DFT results

[PET-OMat-S (machine-learned potential)] Pt₄Zn₃Ga(100) surface [I4/mmm], 6.0 Å thick film: surface energy = 1.34 J/m²